{"compound": "LaEr₂Al", "space_group": "P4/mmm", "system": "constrained to the LaEr₂In lattice", "method": "GGA-PBEsol", "Fermi-surface average of vF [10⁵ m/s]": 0.767, "degree of spin polarisation around EF [%]": -75.12, "maximum spin magnetic moment on a single atom [Bohr magnetons]": 2.489}
{"compound": "Ir₂ZnAl", "space_group": "P4/mmm", "method": "r2SCAN+SOC", "remark": "doubtful", "Fermi-surface average of vF [10⁵ m/s]": 8.640}
{"compound": "GaSn", "space_group": "C2/m", "method": "TM", "remark": "doubtful", "Fermi-surface average of vF [10⁵ m/s]": 13.35}
{"compound": "Mo₂SiGe", "space_group": "Amm2", "method": "PBEsol+SOC", "remark": "doubtful", "Fermi-surface average of vF [10⁵ m/s]": 3.282}
{"compound": "NiAs-type VP", "system": "initially NiAs-type", "method": "GGA-PBEsol", "remark": "doubtful", "Fermi-surface average of vF [10⁵ m/s]": 2.525, "directionally averaged bare plasma frequency [eV]": 3.205, "Drude plasma frequency for light polarized along c [eV]": 3.690}
{"compound": "CaLuGaSi", "space_group": "Amm2", "system": "constrained to the CaLaGaSi lattice", "method": "HSE03", "remark": "doubtful", "Fermi-surface average of vF [10⁵ m/s]": 3.195}
{"compound": "Pt2InGa", "space_group": "P4/mmm", "method": "r²SCAN", "remark": "doubtful", "Fermi-surface average of vF [10⁵ m/s]": 7.606}
{"compound": "In₂AgZn", "space_group": "P4mm", "method": "HISS", "remark": "doubtful", "Fermi-surface average of vF [10⁵ m/s]": 12.86}